r²SCAN run on Cl diffusion along the Σ17 (530)[001] symmetric tilt grain boundary in bcc Mo (remark: this method missed its lab check) finished: segregation energy from the Mo lattice interior, most stable bulk site as reference (negative = stable segregation) = -2.04 eV